{"compound": "Se8SnTi2Zr", "space_group": "C2/m", "system": "neutral selenium monovacancy (V_Se) (next to 1 Sn, 1 Ti and 1 Zr), 36-atom simulation cell", "method": "HSE06+D3(BJ)", "density of states within about 0.4 eV of the Fermi level [states/eV per atom]": 0.062}
{"compound": "CdZr", "space_group": "P4/nmm", "method": "DFT (PBEsol)", "density of states within about 0.4 eV of the Fermi level [states/eV per atom]": 0.705}
{"compound": "CuSe4Ta4Te4", "space_group": "I-4m2", "system": "ruthenium-for-tantalum substitution (Ru_Ta), substituted fraction x = 1/8", "method": "optPBE-vdW", "density of states within about 0.4 eV of the Fermi level [states/eV per atom]": 0.572}
{"compound": "NiAg2Cu5", "space_group": "Pmmm", "system": "Pt substituting for Cu (next to 2 Ag and 10 Cu), 1 in 20", "method": "r2SCAN+rVV10", "density of states within about 0.4 eV of the Fermi level [states/eV per atom]": 0.407}
{"compound": "SnGe4", "space_group": "I41/a", "system": "In substituting for Sn, 1 in 6", "method": "DFT (PBEsol)", "density of states within about 0.4 eV of the Fermi level [states/eV per atom]": 0.154}
{"compound": "delta-Al3Pd2", "system": "vanadium-for-palladium substitution, substituted fraction x = 1/18", "method": "HSE06 hybrid DFT", "density of states within about 0.4 eV of the Fermi level [states/eV per atom]": 0.218, "spin polarisation near the Fermi level [%]": -0.50, "net spin moment of the cell [μB]": 3.588, "largest spin moment on one atom [μB]": 2.716}
{"compound": "V2AlC MAX phase", "space_group": "P63/mmc", "system": "neutral N interstitial, 32-atom cell", "method": "DFT-LDA", "density of states within about 0.4 eV of the Fermi level [states/eV per atom]": 0.550}
{"compound": "Au3In4Sb2", "space_group": "P3m1", "system": "neutral In interstitial, 36-atom cell", "method": "r2SCAN+D4", "density of states within about 0.4 eV of the Fermi level [states/eV per atom]": 0.315}
{"compound": "RuAsO4", "space_group": "I41md", "system": "H substituting for O (next to 2 As and 1 Ru), 1 in 16", "method": "HSE06 hybrid DFT", "density of states within about 0.4 eV of the Fermi level [states/eV per atom]": 0.172}
{"compound": "AlAu5Cu4", "space_group": "P4/mmm", "system": "cadmium-for-gold substitution (Cd_Au) (next to 2 Au and 8 Cu), substituted fraction x = 1/20", "method": "r2SCAN+SOC", "density of states within about 0.4 eV of the Fermi level [states/eV per atom]": 0.281}
{"compound": "Rh", "system": "silicon on a lattice site (Si_Rh), substituted fraction x = 1/27", "method": "HSE06 hybrid DFT", "density of states within about 0.4 eV of the Fermi level [states/eV per atom]": 0.864}
{"compound": "AlCoTi", "space_group": "I4mm", "system": "zirconium-for-titanium substitution (Zr_Ti), substituted fraction x = 1/9", "method": "DFT-LDA", "density of states within about 0.4 eV of the Fermi level [states/eV per atom]": 0.965}